{"formula": "Cu2 Mg1 Si2 Sr1", "sg": "No. 164", "case": "with the lattice vectors of SrMgPt2Si2", "xc": "r2SCAN", "basal-plane resistivity due to electron-phonon scattering at 300 K [uOhm cm]": 18.00, "phonon-limited electrical resistivity ρ_c at 300 K [uOhm cm]": 35.19, "electron-phonon coupling strength λ": 0.424, "electron mean free path at 300 K [nm]": 7.883}
{"formula": "Ti4AuInN2", "sg": "P-6m2", "xc": "r2SCAN", "basal-plane resistivity due to electron-phonon scattering at 300 K [uOhm cm]": 32.43, "phonon-limited electrical resistivity ρ_c at 300 K [uOhm cm]": 66.86, "electron-phonon coupling strength λ": 0.389, "electron mean free path at 300 K [nm]": 4.989}
{"formula": "Ga1 O4 Sr2", "sg": "No. 139", "xc": "r2SCAN", "remark": "doubtful", "basal-plane resistivity due to electron-phonon scattering at 300 K [uOhm cm]": 188.1, "phonon-limited electrical resistivity ρ_c at 300 K [uOhm cm]": 259.4, "electron-phonon coupling strength λ": 0.731, "electron mean free path at 300 K [nm]": 1.801}
{"formula": "Ca1 Ge2 Rh2", "sg": "No. 139", "xc": "PBEsol", "basal-plane resistivity due to electron-phonon scattering at 300 K [uOhm cm]": 17.42, "phonon-limited electrical resistivity ρ_c at 300 K [uOhm cm]": 8.905, "electron-phonon coupling strength λ": 0.210, "electron mean free path at 300 K [nm]": 14.00}
{"formula": "C40 VSi2", "xc": "r2SCAN", "basal-plane resistivity due to electron-phonon scattering at 300 K [uOhm cm]": 68.63, "phonon-limited electrical resistivity ρ_c at 300 K [uOhm cm]": 32.90, "electron-phonon coupling strength λ": 0.404, "electron mean free path at 300 K [nm]": 4.328, "measured": "resistivity 59.6 μΩ cm (CrSi2 type, single crystal, in the basal plane, 298 K), resistivity 34.13 μΩ cm (single crystal, along c, 293 K)"}
{"formula": "Cu3 Sn1", "sg": "No. 194", "xc": "PBEsol", "basal-plane resistivity due to electron-phonon scattering at 300 K [uOhm cm]": 7.519, "phonon-limited electrical resistivity ρ_c at 300 K [uOhm cm]": 6.314, "electron-phonon coupling strength λ": 0.297, "electron mean free path at 300 K [nm]": 14.49, "measured": "Cu3 Sn1 (phase not stated): resistivity 8.9 μΩ cm, resistivity 8.93 μΩ cm (298 K)"}
{"formula": "C1 N1 Zr2", "sg": "No. 194", "case": "with the lattice vectors of Nb2CN", "xc": "PBEsol", "basal-plane resistivity due to electron-phonon scattering at 300 K [uOhm cm]": 28.64, "phonon-limited electrical resistivity ρ_c at 300 K [uOhm cm]": 28.25, "electron-phonon coupling strength λ": 0.639, "electron mean free path at 300 K [nm]": 4.482}
{"formula": "Ge2 N1 Sc2 Y2", "sg": "No. 139", "xc": "r2SCAN", "basal-plane resistivity due to electron-phonon scattering at 300 K [uOhm cm]": 95.45, "phonon-limited electrical resistivity ρ_c at 300 K [uOhm cm]": 164.4, "electron-phonon coupling strength λ": 0.586, "electron mean free path at 300 K [nm]": 2.046}